First-principles data

## single B dopant replacing a host atom 3.8 Å under the Ir(100) surface, B displaced from the lattice site after relaxation
r2SCAN+rVV10 on rescaled rev-vdW-DF2 geometries results
remark: the same calculation in rev-vdW-DF2 missed its lab check on pure metals; the real surface reconstructs, unlike this one
substitution energy (B taken from gaseous BH3 minus 3/2 H2, Ir returned to solid Ir): 0.64 eV

## Ge in place of one Si atom in the top plane of the Mo/Si-terminated tetragonal MoSi2(110) surface
RPBE on rescaled rev-vdW-DF2 geometries results
remark: the same calculation in rev-vdW-DF2 missed its lab check on pure metals
substitution energy (Ge taken from solid Ge, Si returned to solid Si): 0.31 eV
segregation energy (from the like site 4.5 Å deep, negative if this site is favored): -0.40 eV

## Rh on Ta's site in amorphous Ru50Ta50, mean over sites
PBEsol on r2SCAN geometries results
remark: not checked against measurements; a learned potential made the glass; only 2 sites gave a value
substitution energy (against bulk Rh and bulk Ta): -0.05 eV

## S in place of one Ti atom 4.7 Å below the Si-terminated C54-TiSi2(111) surface, axes a < b < c, S relaxes off the site
RPBE on rescaled rev-vdW-DF2 geometries results
remark: the same calculation in rev-vdW-DF2 missed its lab check on pure metals; the clean surface is partly reconstructed
substitution energy (S taken from gaseous H2S minus H2, Ti returned to solid Ti): 4.21 eV

## Br in place of one Rh atom in the top plane of the Rh(111) surface, Br relaxes off the site
BEEF-vdW on rescaled rev-vdW-DF2 geometries results
remark: the same calculation in rev-vdW-DF2 missed its lab check on pure metals; metastable, as the impurity lies lower away from the site
substitution energy (Br taken from gaseous HBr minus ½ H2, Rh returned to solid Rh): -0.29 eV
segregation energy (from the like site 4.3 Å deep, negative if this site is favored): -3.50 eV

## Al in place of one N atom 2.4 Å below the N-terminated ε-TaN(10-11) surface
BEEF-vdW on rescaled rev-vdW-DF2 geometries results
remark: the same calculation in rev-vdW-DF2 missed its lab check on pure metals; metastable, as a structure with a displaced host atom lies lower
substitution energy (Al taken from solid Al, N returned to gaseous NH3 minus 3/2 H2): 6.41 eV
segregation energy (from the like site 4.8 Å deep, negative if this site is favored): -1.33 eV

## single Mg dopant replacing a host atom 2.4 Å under the Al(111) surface
r2SCAN+rVV10 on rescaled rev-vdW-DF2 geometries results
remark: the same calculation in rev-vdW-DF2 missed its lab check on pure metals
substitution energy (Mg taken from solid Mg, Al returned to solid Al): 0.20 eV
segregation energy (from the like site 4.7 Å deep, negative if this site is favored): 0.01 eV

## Sb in place of one Ni atom 4.4 Å below the Ni-terminated δ-Ni2Si(100) surface, axes b < a < c
rev-vdW-DF2 results
remark: this method missed its lab check on pure metals; the clean slab may be magnetic; run without spin, though it may be magnetic
substitution energy (Sb taken from gaseous SbH3 minus 3/2 H2, Ni returned to ferromagnetic solid Ni): 2.25 eV

## In_Mo in the first atomic plane of stepped Mo(321)
r2SCAN+rVV10 on rescaled rev-vdW-DF2 geometries results
remark: the same calculation in rev-vdW-DF2 missed its lab check on pure metals
substitution energy (In taken from gaseous InH3 minus 3/2 H2, Mo returned to solid Mo): -3.57 eV
segregation energy (from the like site 4.0 Å deep, negative if this site is favored): -2.41 eV

## Al/Co-terminated CoAl(110) with one Co atom 0.2 Å below the surface replaced by Ru
RPBE on rescaled rev-vdW-DF2 geometries results
remark: the same calculation in rev-vdW-DF2 missed its lab check on pure metals; run without spin, though it may be magnetic
substitution energy (Ru taken from solid Ru, Co returned to ferromagnetic solid Co): -0.17 eV
segregation energy (from the like site 4.1 Å deep, negative if this site is favored): 0.00 eV

## Sb in place of one Co atom 4.0 Å below the ferromagnetic Co(0001) surface
r2SCAN+rVV10 on rescaled rev-vdW-DF2 geometries results
remark: the same calculation in rev-vdW-DF2 missed its lab check on pure metals
substitution energy (Sb taken from gaseous SbH3 minus 3/2 H2, Co returned to ferromagnetic solid Co): -0.41 eV

## Rh substituted at the Ti position in non-crystalline Ti$_{38}$B$_{25}$N$_{37}$, mean across local environments, one per site
RPBE on r2SCAN geometries results
remark: not checked against measurements; a learned potential made the glass
substitution energy (against bulk Rh and bulk Ti): 2.28 eV

## one Pt atom replacing one Al atom 5.4 Å under the Al-terminated (110) face of Al$_3$Ti
BEEF-vdW on rescaled rev-vdW-DF2 geometries results
remark: the same calculation in rev-vdW-DF2 missed its lab check on pure metals
substitution energy (Pt taken from solid Pt, Al returned to solid Al): -0.70 eV

## one As atom filling a single Co vacancy 1.9 Å beneath the Co/Si-terminated (110) facet of CoSi$_2$
rev-vdW-DF2 results
remark: this method missed its lab check on pure metals; metastable, as a structure with a displaced host atom lies lower
substitution energy (As taken from gaseous AsH3 minus 3/2 H2, Co returned to ferromagnetic solid Co): 1.36 eV
segregation energy (from the like site 3.8 Å deep, negative if this site is favored): -0.22 eV

## Br in place of one Nb atom 3.3 Å below the Si-terminated NbSi2(10-12) surface, Br relaxes off the site
RPBE on rescaled rev-vdW-DF2 geometries results
remark: the same calculation in rev-vdW-DF2 missed its lab check on pure metals; a host atom moved far off its site; metastable, as a structure with a displaced host atom lies over 1 eV lower
substitution energy (Br taken from gaseous HBr minus ½ H2, Nb returned to solid Nb): 5.88 eV

## substitutional F at the Ru site 0.2 Å below the Ru/Si-terminated (110) surface of CsCl-type RuSi, F displaced from the lattice site after relaxation
BEEF-vdW on rescaled rev-vdW-DF2 geometries results
remark: the same calculation in rev-vdW-DF2 missed its lab check on pure metals
substitution energy (F taken from gaseous HF minus ½ H2, Ru returned to solid Ru): 0.73 eV
segregation energy (from the like site 4.2 Å deep, negative if this site is favored): -3.57 eV

## Au on Ta's site in amorphous TaN, mean over sites
PBEsol on r2SCAN geometries results
remark: not checked against measurements; a learned potential made the glass
substitution energy (against bulk Au and bulk Ta): 3.26 eV

## Hg on Pd's site in amorphous Pd78Cu6Si16, mean over sites
r²SCAN results
remark: not checked against measurements; a learned potential made the glass
substitution energy (against bulk Hg and bulk Pd): 0.51 eV

## one I dopant at a first-layer Cu lattice site of the Cu(100) slab, I displaced from the lattice site after relaxation
RPBE on rescaled rev-vdW-DF2 geometries results
remark: the same calculation in rev-vdW-DF2 missed its lab check on pure metals; metastable, as the impurity lies lower away from the site
substitution energy (I taken from gaseous HI minus ½ H2, Cu returned to solid Cu): -0.81 eV
segregation energy (from the like site 5.4 Å deep, negative if this site is favored): -3.49 eV

## In in place of one Pd atom 4.5 Å below the Pd(111) surface
rev-vdW-DF2 results
remark: this method missed its lab check on pure metals
substitution energy (In taken from gaseous InH3 minus 3/2 H2, Pd returned to solid Pd): -4.03 eV

## single In-for-Si substitution in the terminating Si plane of TaSi$_2$(10-12)
rev-vdW-DF2 results
remark: this method missed its lab check on pure metals
substitution energy (In taken from gaseous InH3 minus 3/2 H2, Si returned to solid Si): -1.63 eV
segregation energy (from the like site 4.2 Å deep, negative if this site is favored): -1.49 eV

## In in place of one Ni atom 0.3 Å below the Ni/Si-terminated NiSi(111) surface, axes b < a < c, In relaxes off the site
RPBE on rescaled rev-vdW-DF2 geometries results
remark: the same calculation in rev-vdW-DF2 missed its lab check on pure metals; metastable, as the impurity lies lower away from the site
substitution energy (In taken from gaseous InH3 minus 3/2 H2, Ni returned to ferromagnetic solid Ni): -0.83 eV

## substitutional tantalum impurity on a host site 2.3 Å below the stepped (10-15) face of ruthenium
rev-vdW-DF2 results
remark: this method missed its lab check on pure metals
substitution energy (Ta taken from solid Ta, Ru returned to solid Ru): -1.15 eV
segregation energy (from the like site 3.9 Å deep, negative if this site is favored): -0.27 eV

## F in place of one Si atom in the top plane of the Si-terminated PtSi(011) surface, axes b < a < c, F relaxes off the site
r2SCAN+rVV10 on rescaled rev-vdW-DF2 geometries results
remark: the same calculation in rev-vdW-DF2 missed its lab check on pure metals; metastable, as the impurity lies over 1 eV lower away from the site
substitution energy (F taken from gaseous HF minus ½ H2, Si returned to solid Si): 0.78 eV
segregation energy (from the like site 5.1 Å deep, negative if this site is favored): -1.47 eV